Within r2SCAN+rVV10, the reaction Zn(CH3)2(g) → ZnCH3* + CH3* (dissociative adsorption; ZnCH3 goes to the As atom and CH3 to the Ga atom) at two top atoms that face each other across a trough (bare Ga and bare As) on clean GaAs(110) (1.35 nm² cell) is found to have a Zn-As distance at the transition state (a bond that the reaction forms) of 2.72 Å, a C-Ga distance at the transition state (a bond that the reaction forms) of 2.24 Å, a Zn-C distance at the transition state (a bond that the reaction breaks) of 2.06 Å and a lower bound on the transition state's imaginary frequency of 181 cm-1.